Simulation summary

According to r2SCAN, ordered In$_{0.5}$Al$_{0.25}$Ga$_{0.25}$Sb$_{0.75}$As$_{0.25}$ in Amm2, orthorhombic has a density of 5.248 g/cm³, a mean distance to the nearest neighbour of 2.629 Å, a lattice constant a of 4.392 Å, a lattice constant b of 8.832 Å, a lattice constant c of 12.51 Å and a mean distance from the Sb site to its 4 nearest neighbours of 2.732 Å.
According to PET-OMat-S (machine-learned potential), NaLiAu$_2$Te$_2$ in P$\bar{3}$m1 has a formation energy of -0.50 eV per atom.
At the SCAN level, ordered In$_{0.5}$Ga$_{0.5}$P$_{0.5}$Sb$_{0.5}$ in P3m1, trigonal (at 1.5 GPa) shows a calculated band gap of 0.27 eV.
According to GFN1-xTB (tight binding), ordered Al$_{0.5}$Ga$_{1.5}$O$_3$ in Cm, monoclinic (+1% uniaxial strain along [001]) has a volume of 11.1 Å³ per atom.
At the rev-vdW-DF2 level, GaY2BN4 in Pmm2 shows a hole mass (harmonic mean over directions) of 0.274 m_e.
At the r2SCAN level, a 2D sheet of VReS4 (+1% equibiaxial in-plane strain) shows an ionization potential of 5.74 eV.
At the revPBE level, SrSnS3 in Amm2 shows a calculated band gap of 0.00 eV.
At the SCAN level, MoNb$_2$CN$_2$ in P3m1, trigonal shows a density of states within about 0.2 eV of the Fermi level of 0.511 states/eV per atom.
At the PBEsol level, HfZr2Cr in Pmmm shows a lattice constant a of 3.298 Å, a lattice constant b of 4.778 Å, a lattice constant c of 4.877 Å, a density of 8.921 g/cm³, a mean distance to the nearest neighbour of 2.903 Å and a shortest distance from Cr to its first shell of neighbours of 2.903 Å.
At the PBEsol level, orthorhombic La-123 (+3% uniaxial strain along [001]) (remark: doubtful) shows a mean transverse strain of -0.634 %.
At the PBE+U level, Eu$_3$B$_2$Se$_6$ in C2/c, monoclinic shows a volume of 26.6 Å³ per atom.
According to mBJ, Y2In3GaN6 in Cm has a hole mass (harmonic mean over directions) of 1.553 m_e.
In experiments on GeS (Pnma), the band gap is 1.8 eV (300 K). At the HSE06@PBE level, orthorhombic germanium monosulfide in Pnma, orthorhombic (remark: doubtful: the k-points may have missed a band edge, or a crossing of bands) shows a calculated band gap of 1.64 eV.
According to PET-OMat-S (machine-learned potential), HgIn$_2$Te$_4$ in Ama2, orthorhombic has a formation energy of -0.30 eV per atom.
According to PBEsol, PtNi5 in C2/m has a net magnetic moment of 0.60 μB per atom.
At the PBEsol level, CoNiZnSn in P4mm (-1.2% biaxial strain in the (001) plane) shows a net magnetic moment of 0.17 μB per atom.
At the SevenNet-0 (machine-learned potential) level, BiNbO$_4$ (bismuth niobate) in P$\bar{4}$m2, tetragonal shows a lowest optical phonon at the zone centre (negative if imaginary) of -164.7 cm⁻¹.
At the PBEsol level, BaSrPdO$_3$ in Imm2, orthorhombic shows a lattice constant a of 3.702 Å, a lattice constant b of 4.015 Å, a lattice constant c of 12.98 Å, a density of 6.527 g/cm³, a mean distance to the nearest neighbour of 2.204 Å and a shortest distance from Ba to its first shell of neighbours of 2.587 Å.
At the rev-vdW-DF2 level, a freestanding sheet of ordered Cd$_{0.5}$Zn$_{0.5}$I$_2$ shows an electron affinity of 4.30 eV.
According to HSEsol, Hf$_2$N$_2$O in Cc, monoclinic has a calculated smallest direct gap of 3.485 eV.
According to SCAN, Hf$_3$SnO$_8$ in Cmmm, orthorhombic has a mean electron effective mass of 0.66 electron masses.
According to PBE, NaInO$_2$ (sodium indate) in C2/m, monoclinic (on the lattice of NaFeO2) has a hole mass (harmonic mean over directions) of 1.091 m_e.
At the rev-vdW-DF2 level, Cd2ZnF6 in Immm shows a lattice constant a of 3.804 Å, a lattice constant b of 5.328 Å, a lattice constant c of 11.09 Å, a density of 5.974 g/cm³, a mean distance to the nearest neighbour of 2.231 Å and a shortest distance from F to its first shell of neighbours of 2.182 Å.
When ZnSiP2 (I-42d) is measured, the formation enthalpy is -123.9 kJ/mol. At the PBEsol level, ZnSiP$_2$ (zinc silicon phosphide) in P3m1, trigonal shows a formation energy of -0.13 eV per atom.
According to r2SCAN, Au$_3$CuSn$_4$ in P2/m, monoclinic (-3% uniaxial strain along [001]) has a volume of 21.8 Å³ per atom.
At the PET-OMat-S (machine-learned potential) level, ordered InP$_{0.6}$As$_{0.4}$ in Cm, monoclinic shows a volume of 27.7 Å³ per atom.
According to HSE06, YScGaN$_3$ in Cmmm, orthorhombic has a calculated smallest direct gap of 1.642 eV.
According to optB88-vdW, a freestanding sheet of ordered WS$_{1.5}$Se$_{0.5}$ (remark: doubtful) has an ionization potential of 5.54 eV.
According to PBEsol, MgCd2ZnS4 in P3m1 has a mean electron effective mass of 0.17 electron masses.
At the r²SCAN+rVV10 level, WSn$_3$STe$_7$ in Pm, monoclinic (on the lattice of WMo3STe7) shows a density of states within about 0.4 eV of the Fermi level of 0.455 states/eV per atom.
At the MACE-MPA-0 (machine-learned potential) level, TiFe$_3$B$_4$ in Pm, monoclinic shows a bulk modulus of 221 GPa.
According to PBE+D3(BJ), LiAlI$_4$ (lithium tetraiodoaluminate) in P$\bar{4}$m2, tetragonal has a calculated smallest direct gap of 0.169 eV.